Computed values

methylated amorphous SiO2 (a model of SiOCH), with 2.8 Si-CH3 and 1.4 OH per nm², carrying the product of O-H* + RuCp2 → O-Ru(C5H5)* + CpH, reaction Ru(C5H5)* + H2 → RuH(C5H5)* + H* (with that H on an atom that held the fragment), lateral cell area 1.45 nm², under 10 Pa of gas by transition-state theory on ωB97M-V//r²SCAN+rVV10 (remark: not checked against measurements; one patch of a glass that a learned potential made; the slab may have a lower form) → log10 of the forward rate constant from the adsorbed state (s⁻¹) at 250 °C 4.1
amorphous phase of InGaZnO4 (270 K/ps quench), O atom (bonded to 1 In and 2 Zn; 2.09 Å from the defect) at an O vacancy holding two H (charge 0; as two H on metals; the missing O was bonded to 1 In, 1 Ga and 2 Zn; nearest metals Ga at 1.9 Å, Zn at 2.1 Å, Zn at 3.1 Å, In at 3.3 Å and In at 3.4 Å) by LAK on r²SCAN geometries (remark: such values missed their lab check; a learned potential made the glass; includes a lasting rearrangement of the glass) → NQCC C_Q for ¹⁷O -4.52 MHz